Simulation summary

crystal; space group; case; method; remark; result
ordered Na0.5Li0.5PbF3; R3, No. 146; -; r2SCAN+rVV10; -; calculated band gap Eg 4.88 eV
ordered BaSb0.5As0.5; P2_12_12_1, No. 19; -; r2SCAN+rVV10; -; formation energy -1.24 eV per atom
LaLiO2; P2_1/c, No. 14; compare: mixture; RPBE against the same mixture; -; RPBE formation energy with respect to the mixture of competing phases 39 meV atom⁻¹
F6LiSrV; P-31c, No. 163; -; r2SCAN+U; the magnetic order is undecided; magnetic moment per atom 0.22 μB per atom
Li2MgO8P2Sr; P-3, No. 147; gap: HSE06, wavelength: 589, thickness: 500; r2SCAN with independent particles and HSE06's gap, at long wavelengths; -; "independent-particle refractive index in the long-wavelength limit 1.64; IPA birefringence Δn(0) in the static limit 0.000"
GaMnZn; I4mm, No. 107; -; r²SCAN; -; formation energy -0.07 eV per atom
Sr2CoTiO6; P4/mbm; -; r²SCAN; -; formation energy -2.69 eV per atom
AlFe2IrRu; I4mm, No. 107; -; r²SCAN; -; "maximum local magnetic moment 3.16 μB; magnetization 0.00 T; magnitude of the spin polarisation P at the Fermi energy 0.0 %; energy of the lowest non-ferromagnetic order relative to the ferromagnetic state -7 meV per magnetic atom"
Al3C3Er; P6_3/mmc, No. 194; -; r²SCAN; -; B0 172 GPa
ordered Sr0.25Ca0.75; Fm-3m, No. 225; -; GGA-PBE; -; atomic volume 44.8 Å³ per atom
scandium oxychloride; Pmmn, No. 59; -; r2SCAN+rVV10; -; magnetic moment per atom 0.00 μB per atom
F4Mn3O2; P4_12_12, No. 92; -; r2SCAN+U; -; "maximum local magnetic moment 3.87 μB; magnetization 1.46 T; magnitude of the spin polarisation P at the Fermi energy 100 %; energy of the lowest non-ferromagnetic order relative to the ferromagnetic state 44 meV per magnetic atom"